Simulation summary

When Ni2CuSn (I4/mmm, No. 139) (-2% biaxial strain in the (001) plane) is calculated with HSE06 (remark: doubtful: it relaxed to a cell whose proportions differ from the given one's by over 8%; without LO-TO splitting), the highest zone-center phonon is 237 cm⁻¹.